crystal  functional  shortest distance to an Au atom at the transition state of the lowest-barrier hop [Å]  vertical distance above the clean surface's outermost atom at the saddle of the minimum-barrier hop [Å]  Bader charge at the saddle point of the lowest-barrier hop [e]  magnitude of the adatom's Hirshfeld spin moment at the transition state of the lowest-barrier hop [μ_B]
single Ru adatom on 3% biaxially tensile-strained Au(111)  r2SCAN+rVV10  2.55  1.66  0.45  2.78